Computed values

At the r2SCAN meta-GGA level, MgSbZr (302) (space group Pnma, no. 62) shows a surface energy of 0.8 J/m2.